Calculated properties

Crystal & Case & Functional & Remark & Result \\
\hline
elementary step Ta(NH₃)F₃(ad) → TaF₃(ad) + NH₃(ad) on ε-TaN(10-11) terminated by N atoms & - & r2SCAN+rVV10//rev-vdW-DF2 & this method puts whole depositions too far uphill & reaction energy (each species adsorbed separately) -0.67 eV \\
bare Mo(110) slab & reaction Mo(cht)(CO)3 → Mo(cht)(CO)2* + CO* (Mo(cht)(CO)3 = tricarbonyl(cycloheptatriene)molybdenum) at a full inhibitor layer of aniline (bound by aniline → C6H6N* + ½ H2; 2.6 per nm²), surface cell area 1.54 nm² & r2SCAN+rVV10 & not checked against measurements & reaction energy (from the separated reactants to the adsorbed products) -0.38 eV \\
reaction Al(C2H5)(acac)* → Al(acac)* + C2H5* on Al/Rh-terminated RhAl(110) & acac: acetylacetonate & RPBE//rev-vdW-DF2 & this method puts whole depositions too far uphill & reaction energy (each species adsorbed separately) -0.64 eV \\
H-covered Si₀.₅Ge₀.₅(100) surface (2×1, 1 H on each dimer atom) & etch step (*Si)SiH3 + H(g) → *Si• + SiH4(g) (H• breaking the last Si-Si back bond; once the site has reacted with 2 H2), at a site with one Si that starts bonded to H at 1.48, H at 1.49, H at 1.49 and Si at 2.35 Å, whose 2.35 Å bond breaks, 1.22 nm² cell & rev-vdW-DF2//r2SCAN+rVV10 & not checked against measurements; may include the relief of strain in an etched pit; one random arrangement of the alloy & reaction energy (from the separated reactants to the separated products) -1.38 eV; reaction energy (from the separated reactants to the adsorbed products, before desorption) -1.68 eV; desorption energy of the gaseous product 0.29 eV \\
COOH* → CO* + OH* on the Si-terminated C49-TiSi₂(021) surface (a < c < b) & - & optB88-vdW//rev-vdW-DF2 & not checked against measurements & reaction energy (each species adsorbed separately) -0.81 eV \\
acac(ads) + H₂O(ads) → Hacac(ads) + OH(ads) on Ru(10-11) & Hacac: acetylacetone (enol), acac: acetylacetonate & optB88-vdW//rev-vdW-DF2 & not checked against measurements & reaction energy (each species adsorbed separately) 0.02 eV \\
FSG dielectric (SiOF) with [F] = 7 at.% (Si₃₆F₈O₆₈) & reaction Si-F + HCl → Si-Cl + HF of one molecule with one Si-F bond, at one Si–F bond of length 1.58 Å chosen for an energetically low product, with nearest neighbours 1 F and 3 O for the attacked atom and 1 Si for the leaving atom & PBE0-D3(BJ) on r2SCAN+rVV10 geometries & the same calculation in r2SCAN+rVV10 missed its lab check on reaction energies; the glass is a bond-switching model & reaction energy (from the free gas and the empty glass, with the by-product removed to the gas, negative if favourable) 0.35 eV \\
loss of one H atom from adsorbed CHCHCHCHCCHC to the Rh(111) surface, leaving CCHCHCHCCHC* and H* & - & r2SCAN+rVV10//rev-vdW-DF2 & not checked against measurements; the slab's lower magnetic state isn't used & reaction energy (each species adsorbed separately) -0.29 eV \\
bare W(110) slab & reaction OctPO3H2 → C8H18O3P* + H* (by C-H scission; OctPO3H2 = octylphosphonic acid), surface cell area 1.48 nm² & r2SCAN+rVV10 & not checked against measurements & reaction energy (from the separated reactants to the adsorbed products, with the surface annealed) -2.96 eV \\
surface reaction CH₃C(CH₃)NCCHN_ads → CH₃C(CH₂)NCCHN_ads + H_ads on CoSi(100), Co/Si termination & - & rev-vdW-DF2 & not checked against measurements & reaction energy (each species adsorbed separately) 0.11 eV \\
the reaction COH* → OH* + C* on Mo/Si-terminated tetragonal MoSi2(110) & - & RPBE//rev-vdW-DF2 & not checked against measurements & reaction energy (each species adsorbed separately) -0.50 eV \\
otherwise adsorbate-free Ge(001)-(2×1) & reaction Cl* + H* → HCl(g) (recombinative desorption) at neighbouring atoms of two dimers in one row (Ge-Cl and Ge-H), 2.56 nm² supercell & RPBE//r2SCAN+rVV10 & not checked against measurements & reaction energy (to the separated products) 1.13 eV; reaction energy (to the adsorbed products, before desorption) 1.13 eV; desorption energy of the gaseous product 0.00 eV \\